Simulation summary

| formula | symmetry | case | theory | E_f [eV] |
|---|---|---|---|---|
| D019 TiAl₃ | - | neutral titanium-site vacancy (V_Ti), Al-rich case, periodic cell with 48 atoms | DFT-r2SCAN | -0.27 |
| ZrFe₁₂ | Immm | neutral nitrogen interstitial (Nᵢ), Fe-rich case, periodic cell with 26 atoms | SevenNet-l3i5 (machine-learned potential) | -1.09 |